According to ωB97X-D3(BJ), gaseous SnHF2 (name: difluorohydridotin) has a zero-point energy of 0.260 eV. According to ωB97X-D3(BJ), gaseous AlMe(nBu)⁺ (singlet, cation of: butyl(methyl)aluminium) has a zero-point energy of 4.330 eV. At the ωB97X-D3(BJ) level, gaseous BCl2(OH2)⁻ (singlet, in loosely held pieces, anion of: aquadichloroboron) shows a zero-point energy of 0.733 eV, a lowest harmonic wavenumber of 32 cm-1 and a highest harmonic wavenumber of 3888 cm-1. According to ωB97X-D3(BJ), gaseous CHClBrI (name: bromochloroiodomethane) has a zero-point energy of 0.513 eV, a lowest harmonic wavenumber of 144 cm-1 and a highest harmonic wavenumber of 3213 cm-1. At the ωB97X-D3(BJ) level, gaseous AlH2(NMe3)⁺ (singlet, cation of: dihydrido(trimethylamine)aluminium) shows a zero-point energy of 3.753 eV. According to ωB97X-D3(BJ), gaseous Mn(MeCp) (name: (methylcyclopentadienyl)manganese) has a zero-point energy of 3.033 eV. According to ωB97X-D3(BJ), gaseous Mg(thd)⁺ (singlet, cation of: (2,2,6,6-tetramethyl-3,5-heptanedionato)magnesium) has a zero-point energy of 7.767 eV. According to ωB97X-D3(BJ), gaseous CuCp(OH2)⁺ (doublet, rearranged, cation of: aqua(cyclopentadienyl)copper) has a zero-point energy of 2.890 eV. According to ωB97X-D3(BJ), gaseous HfCp2(OH)2⁻ (doublet, anion of: bis(cyclopentadienyl)dihydroxohafnium) (remark: more diffuse functions might bind the anion more; the ion is at best metastable) has a zero-point energy of 5.250 eV. At the ωB97X-D3(BJ) level, gaseous CaF2 (name: calcium difluoride) shows a zero-point energy of 0.072 eV. According to ωB97X-D3(BJ), gaseous TaBr (name: tantalum monobromide) (remark: a ground state's spin is unsure) has a zero-point energy of 0.017 eV and a harmonic wavenumber of 275 cm-1. At the ωB97X-D3(BJ) level, gaseous ZnMe(O2CH)⁻ (doublet, anion of: (formato)(methyl)zinc) shows a zero-point energy of 1.543 eV. At the ωB97X-D3(BJ) level, gaseous AuI (name: gold monoiodide) shows a zero-point energy of 0.014 eV and a harmonic wavenumber of 219 cm-1. According to ωB97X-D3(BJ), gaseous SbH2(SiH3)⁻ (doublet, anion of: dihydrido(silyl)antimony) (remark: the ion is at best metastable) has a zero-point energy of 0.932 eV, a lowest harmonic wavenumber of 91 cm-1 and a highest harmonic wavenumber of 2036 cm-1. At the ωB97X-D3(BJ) level, gaseous MoF4(OH)⁺ (singlet, cation of: tetrafluoro(hydroxo)molybdenum) (remark: a structure keeps a stray imaginary mode) shows a zero-point energy of 0.593 eV and a highest harmonic wavenumber of 3706 cm-1. At the ωB97X-D3(BJ) level, gaseous Sn(O)Me2⁻ (doublet, anion of: dimethyloxotin) shows a zero-point energy of 1.961 eV. At the ωB97X-D3(BJ) level, gaseous W(CO)3(PH3)⁻ (doublet, anion of: tricarbonyl(phosphine)tungsten) shows a zero-point energy of 1.416 eV. According to ωB97X-D3(BJ), gaseous HfCl3⁺ (singlet, cation of: hafnium trichloride) has a zero-point energy of 0.102 eV. At the ωB97X-D3(BJ) level, gaseous Pd(O2CH)⁻ (singlet, rearranged, anion of: (formato)palladium) shows a zero-point energy of 0.597 eV, a lowest harmonic wavenumber of 86 cm-1 and a highest harmonic wavenumber of 2787 cm-1. According to ωB97X-D3(BJ), gaseous InMe(O2CH)⁺ (singlet, cation of: (formato)(methyl)indium) has a zero-point energy of 1.645 eV. According to ωB97X-D3(BJ), gaseous CH2C≡CH⁺ (singlet, cation of: propargyl radical) has a zero-point energy of 1.172 eV, a lowest harmonic wavenumber of 257 cm-1 and a highest harmonic wavenumber of 3377 cm-1. According to ωB97X-D3(BJ), gaseous nPr (name: propyl radical) has a zero-point energy of 2.415 eV. At the ωB97X-D3(BJ) level, gaseous Y(SH)⁺ (doublet, cation of: (sulfanyl)yttrium) shows a zero-point energy of 0.216 eV. According to ωB97X-D3(BJ), gaseous CaF2⁻ (doublet, anion of: calcium difluoride) has a zero-point energy of 0.068 eV.